DFT results

* MnCoSb<sub>2</sub>As<sub>2</sub> (#6), at 4 GPa: DFT-PBE largest Mn–ligand distance in the first coordination shell 2.585 Å, volumetric strain -6.488 %
* ζ-dimanganese nitride (#60), +1.2% uniaxial strain along [001]: DFT-PBE largest Mn–ligand distance in the first coordination shell 1.958 Å, strain averaged over the two transverse directions -0.318 %
* LaMnSi<sub>2</sub> (#63), +1.2% biaxial strain in the (100) plane: DFT-PBE largest Mn–ligand distance in the first coordination shell 2.411 Å, strain perpendicular to the (100) plane -0.978 %
* MnFe<sub>6</sub>Pt (#65), at 4.5 GPa: DFT-PBE largest Mn–ligand distance in the first coordination shell 2.478 Å, volumetric strain -2.592 %